Compound; Symmetry; Theory; Remark; Result
SnBiAs2; R3m; rVV10; doubtful: the cell is unstable against strain in DFT; "elastic constant C11 66.62 GPa; elastic constant C12 32.02 GPa; elastic constant C13 18.27 GPa; elastic constant C33 40.22 GPa; elastic constant C44 -13.67 GPa"
magnesium orthosilicate (Mg2SiO4); I4/mmm; GGA-PBEsol; -; "elastic constant C11 313.1 GPa; elastic constant C12 105.1 GPa; elastic constant C13 145.9 GPa; elastic constant C33 343.4 GPa"